rev-vdW-DF2 predicts that NbTe2Se (space group Pm) has a density of states within about 0.4 eV of the Fermi level of 0.487 states/eV per atom. DFT (PBEsol) predicts that Re substituting for Ni in Ni (space group Fm-3m) (1 in 27) has a density of states within about 0.4 eV of the Fermi level of 1.490 states/eV per atom, a spin polarisation near the Fermi level of -46.32 %, a net spin moment of the cell of 12.51 μB and a largest spin moment on one atom of 0.667 μB.